| Crystal | Symmetry | System | lab value | Functional | Remark | Result |
|---|---|---|---|---|---|---|
| tetradymite-type Bi2Te2Se | R-3m | substitutional rhenium impurity at the bismuth site, 1 in every 14 substituted | - | r²SCAN+rVV10 | - | unit-cell parameter a 4.294 Å; cell parameter along the c axis 30.57 Å; doped-site bond distance d_avg, averaged over the 6 nearest neighbours 2.672 Å; relative change in mean atomic volume -1.852 % |
| rock-salt PbSe | Fm-3m | - | a = 6.147 Å (300 K) | DFT (r2SCAN) | - | unit-cell parameter a 6.178 Å |
| monoclinic Ga1 In3 P4 | Pm | substitutional sulfur impurity at the phosphorus site (site 3 of 4), 1 in every 16 substituted | - | DFT (r2SCAN) | - | unit-cell parameter a 6.722 Å; lattice constant b 4.101 Å; cell parameter along the c axis 7.093 Å; doped-site bond distance d_avg, averaged over the 4 nearest neighbours 2.616 Å; relative change in mean atomic volume 0.549 % |
| orthorhombic Co1 Ge1 Mo1 | Pnma | - | - | DFT (r2SCAN) | - | unit-cell parameter a 6.081 Å; lattice constant b 3.724 Å; cell parameter along the c axis 6.982 Å; mass density 9.559 g cm⁻³; mean distance to the closest neighbouring atom 2.393 Å; separation of the closest pair of atoms 2.310 Å |
| Y3C | Immm | Ca substituting for Y (site 1 of 2), 1 in 27 | - | DFT (r2SCAN) | - | unit-cell parameter a 3.610 Å; lattice constant b 5.043 Å; cell parameter along the c axis 11.41 Å; doped-site bond distance d_avg, averaged over the 2 nearest neighbours 2.638 Å; relative change in mean atomic volume 0.387 % |
| tetragonal Dy1 Fe1 Si1 | P4/nmm | - | a = 3.961, c = 6.745 Å (PbFCl type) | DFT-PBEsol | - | unit-cell parameter a 3.972 Å; cell parameter along the c axis 6.425 Å; mass density 8.073 g cm⁻³; mean distance to the closest neighbouring atom 2.488 Å; average bond length from Dy to its 10 closest atoms 2.962 Å |
| orthorhombic Mo1 S8 Ti1 W2 | Pmm2 | - | - | r²SCAN+rVV10 | - | unit-cell parameter a 3.200 Å; lattice constant b 12.28 Å; cell parameter along the c axis 5.588 Å; mass density 5.805 g cm⁻³; mean distance to the closest neighbouring atom 2.404 Å; average bond length from Ti to its 6 closest atoms 2.421 Å |
| tetragonal In5 Mg1 Se8 | I-4m2 | - | - | DFT (r2SCAN) | - | unit-cell parameter a 8.095 Å; cell parameter along the c axis 11.45 Å |
| tetragonal YC2 | I4/mmm | substitutional selenium impurity at the carbon site, 1 in every 16 substituted | - | DFT (r2SCAN) | - | unit-cell parameter a 3.700 Å; cell parameter along the c axis 6.346 Å; average nearest-neighbor distance at the doped site 1.854 Å; relative change in mean atomic volume 3.942 % |
| tetragonal Mg1 O6 Ta2 | P4_2/mnm | substitutional gold impurity at the tantalum site, 1 in every 8 substituted | - | DFT-PBEsol | - | unit-cell parameter a 4.717 Å; cell parameter along the c axis 9.199 Å; relative change in mean atomic volume -0.275 % |
| Co1 Pt2 Rh6 | - | film, in (100) orientation,, thickness t ≈ 11 Å (ordered-cell indices) | - | DFT-PBEsol | - | unit-cell parameter a 3.787 Å; lattice constant b 5.983 Å; mean distance to the closest neighbouring atom 2.591 Å; geometric thickness (center to center of the outermost atoms) 9.866 Å |
| NiAs-type CoSb | - | substitutional tin impurity at the antimony site, 1 in every 16 substituted | - | DFT (r2SCAN) | - | unit-cell parameter a 3.847 Å; cell parameter along the c axis 5.159 Å; doped-site bond distance d_avg, averaged over the 6 nearest neighbours 2.604 Å; relative change in mean atomic volume 0.029 % |
| orthorhombic C1 N1 Nb1 Zr1 | Pmm2 | substitutional selenium impurity at the nitrogen site (next to 4 Nb and 2 Zr), 1 in every 8 substituted | - | DFT (r2SCAN) | - | unit-cell parameter a 3.262 Å; lattice constant b 4.609 Å; cell parameter along the c axis 6.529 Å; doped-site bond distance d_avg, averaged over the 6 nearest neighbours 2.558 Å; relative change in mean atomic volume 4.614 % |
| hexagonal Ga2 Pd1 Pt1 Ti2 | P-6m2 | - | - | DFT (r2SCAN) | doubtful: the k-mesh, or the interpolation on it, may be too coarse | unit-cell parameter a 4.397 Å; cell parameter along the c axis 5.421 Å |
| cubic Fe13 Ge3 | Pm-3m | - | a = 5.763 Å | DFT (r2SCAN) | - | unit-cell parameter a 5.764 Å |
| rock-salt CdS | Fm-3m | Sb substituting for Cd, 6.25% Sb | - | DFT (r2SCAN) | - | unit-cell parameter a 5.476 Å; doped-site bond distance d_avg, averaged over the 6 nearest neighbours 2.730 Å; relative change in mean atomic volume 1.231 % |